Calculated properties

At the rev-vdW-DF2 level, the band of the antisymmetric Si-C stretch of CH3 bonded to Si (mixed with the motion of the slab's own bonds; rock of CH3 bonded to Si; 2 modes per cell) at the reacting site before the step O-SiMe3* + ZrCl4 → O-ZrCl3* + SiMe3Cl (earlier: SiMe3(NMe2) binds at O-H and loses NMe2 as HNMe2) on α-cristobalite SiO2(101) slab bearing 4.9 single silanols (≡Si-OH) per square nanometer of surface (1.6 nm² per periodic cell) (remark: such values missed their lab check in r2SCAN+rVV10; less sure, as it couples to atoms that were held) shows an ω_harm (intensity-weighted mean) of 671 cm-1.

According to RPBE//r²SCAN+rVV10, the etch step Cl2(g) → Cl (on a further Ge) + Cl (on a further Ge), with the surface's Ge-Ge and Ge-Ge parted, and Ge-H formed (the first reaction of Cl2 near the Ge-Ge back bond of (*Ge)2GeCl2; once the site has reacted with 1 HCl) on Ge(111) with a monolayer of H (one on each outermost Ge atom) (A_cell = 1.25 nm²) (remark: not checked against measurements) has a reactant adsorption energy (negative if bound) of 0.20 eV and a product energy minus the sum of the isolated reactant energies of -0.41 eV.

At the harmonic transition-state theory on RPBE//rev-vdW-DF2 level, *CHCHCHCHCO + *O → *CCHCHCHCO + *OH on Pt(111) shows a 200 °C forward rate constant per site at unit coverages, log10(k/s⁻¹) of -1.6, a 300 °C forward rate constant per site at unit coverages, log10(k/s⁻¹) of 1.0, a 400 °C forward rate constant per site at unit coverages, log10(k/s⁻¹) of 2.8 and a log10 of the site-normalized backward rate constant in s⁻¹ at unit coverages, 300 °C of -0.2.

According to DFT (r2SCAN), V substituting for Ta in amorphous Ta50Si20N30 (unweighted average over sites) (remark: not checked against measurements; a learned potential made the glass; sites were chosen for an easy hop of the host's atom) has an attractive interaction energy with a neighbouring Ta vacancy (negative if repulsive) of -0.13 eV, an energy barrier for hopping into an adjacent Ta vacancy of 1.25 eV and an activation energy offset from tantalum self-diffusion by vacancy hopping (migration energy difference minus vacancy binding energy) of -0.60 eV.

According to DFT (r2SCAN), a pair made of O replacing F and Na replacing Ca (O_{F}–Na_{Ca}) in cubic calcium fluoride (charge +2, Cs symmetry, atom: the defect's O, with 3 F and 1 Na as neighbours) (remark: the structure may be metastable in r2SCAN; the structure changed as it relaxed) has an Einstein frequency along the stiffest axis (all other atoms fixed) of 679 cm-1, an Einstein wavenumber along the intermediate principal axis (all other atoms fixed) of 440 cm-1 and a lowest vibrational wavenumber from the single-atom partial Hessian (all other atoms frozen) of 352 cm-1.

According to TASK on r²SCAN geometries, BP:Ge (F-43m, [Ge] = 2.7×10²¹ cm⁻³, 6.25% of the B sublattice) (neutral dopants on a regular lattice, r2SCAN cell of the dopant-free crystal, SOC off) (remark: the same calculation in HSE06 missed its lab check) has a calculated dopant-induced band-gap change ΔE_g between host-derived band edges of -0.208 eV.

At the HSE06 on r²SCAN+rVV10 geometries level, antipolar Pbca-HfO2 with 3.12% of the host cations replaced by magnesium and 3.12% by molybdenum (σ = 0, single SQS configuration, Hf30MgMoO64) (remark: not checked against measurements) shows a calculated energy band gap (counting any defect levels) of 3.09 eV.

According to transition-state theory with Eckart tunneling on PBE0-D3(BJ)//ωB97X-D3(BJ), the gas-phase protolysis Sc(acac)3 + HI → Sc(acac)2I + Hacac (Hacac: acetylacetone (enol), acac: acetylacetonate) (remark: the same calculation in ωB97M-V missed its lab check on rates; overstated, as the saddle lies below the reactants) has a log10(k_∞/cm³ molecule⁻¹ s⁻¹) at 100 °C of -14.3, a log10(k_∞/cm³ molecule⁻¹ s⁻¹) at 200 °C of -14.4, a log10(k_∞/cm³ molecule⁻¹ s⁻¹) at 300 °C of -14.5 and a log10(k_∞/cm³ molecule⁻¹ s⁻¹) at 400 °C of -14.5.

According to hybrid DFT (HSE06), interstitial H in amorphous Sn-Zn oxide (Sn:Zn = 1:1) (mean over 5 sites with 2 Zn around the site) (remark: a learned potential made the glass; probably too shallow; leaves out levels buried in the valence band) has an occupied KS level of H measured from the conduction-band minimum, q = -1 of -1.68 eV.

At the rev-vdW-DF2 level, COOH adsorbed on Ru(10-15) precovered with 1.8 PhEt per nm² (1.69 nm² cell, PhEt: ethylbenzene) (remark: this method missed its lab check on clean surfaces) shows a formation energy w.r.t. H2O(g) + CH4(g) + H2(g) of 0.73 eV.

According to r²SCAN on r²SCAN+rVV10 geometries, a Cl atom (bonded to Al; accepting an H bond from N; one of 3 alike) of intact adsorbed AlCl3 on NH2- and NH-covered beta-phase Si3N4(10-10) (4.5 and 4.5 per nm², respectively) (surface coverage 0.76 nm⁻²) has a net Bader charge of the chlorine atom in the ground state of -0.82 e, an atoms-in-molecules (AIM) charge on Cl with the core vacancy present and its charge counted of -0.01 e, a ΔN_Bader of the adsorbate (core-hole state minus ground state, overestimates charge transfer) of 0.12 and a range of initial-state Cl 2p3/2 core-level shifts among like atoms (max − min) of 0.22 eV.

According to RPBE on r²SCAN geometries, Hf diffusion by exchange with a vacancy in Mo2C (dimolybdenum carbide) (Pbcn) (replacing molybdenum, paired with a molybdenum vacancy, with a < c < b) (remark: not checked against measurements) has a solute–vacancy binding enthalpy at 0 K (positive when the pair is bound) of 0.04 eV.

At the TASK on r²SCAN geometries level, BAs (F-43m) with Se on 6.25% of the As sites (2.3×10²¹ cm⁻³) (periodic array of neutral dopants, at the undoped r2SCAN lattice, no spin-orbit coupling) (remark: not checked against measurements) shows a Fermi level position above the CBM of 0.443 eV.

According to DFT (r2SCAN), interstitial Pd diffusion in zinc-blende gallium(III) arsenide (F-43m) (path: the lowest for long-range travel, charge 0) (remark: a rival form or path lies close; an unconfirmed saddle; this method missed its lab check) has a migration barrier at a hydrostatic volumetric strain of -1.5% of 0.082 eV, a migration barrier at a hydrostatic volumetric strain of +1.5% of 0.146 eV, a diffusion barrier with -2% equibiaxial strain applied in the (001) plane (most favourable orientation) of 0.052 eV, a diffusion barrier with +2% equibiaxial strain applied in the (001) plane (most favourable orientation) of 0.147 eV, an activation energy for migration in the most favorable orientation, uniaxially stressed along [110] to -1% strain of 0.092 eV and an activation energy for migration in the most favorable orientation, uniaxially stressed along [110] to +1% strain of 0.117 eV.

At the harmonic transition-state theory on RPBE//rev-vdW-DF2 level, the reaction Cu(dmap)2* → Cu(CH3N(CH3)CH2C(CH3)O)(dmap)* + H* on Al/Cu-terminated η2-CuAl(001) (axes b < c < a) (dmap: 1-dimethylamino-2-propoxide) (remark: it probably has a faster way to split) shows a log10 k_f(200 °C) in s⁻¹ of -0.6, a log10 k_f(300 °C) in s⁻¹ of 2.0, a log10 k_f(400 °C) in s⁻¹ of 3.9, a log10 of the site-normalized backward rate constant in s⁻¹ at unit coverages, 300 °C of 8.3 and a log10 of the reactive sticking probability at 300 °C of 0.0.

At the DFT (r2SCAN) level, a pair made of Si replacing Zn and Cu replacing Zn (Si_{Zn}–Cu_{Zn}) in wurtzite zinc(II) oxide (charge +1, C1 symmetry, local vibrational mode: the 4th highest of 6, mostly of atoms other than the defect's Si) shows a KE(O)/KE(mode) for O at 1.67 Å from defect Si (maximum over 3 such atoms) of 0.31, a KE(O)/KE(mode) for O at 1.67 Å from defect Si (2nd highest ratio of 3 such atoms) of 0.29, a fractional contribution to the mode's kinetic energy from the 3rd largest contributor of 3 oxygen atoms 1.67 Å from the defect's silicon of 0.25, a mode kinetic energy fraction on O at 1.63 Å from the defect's Si of 0.11 and a kinetic energy distribution (KED) fraction for the Si atom in the defect of 0.04.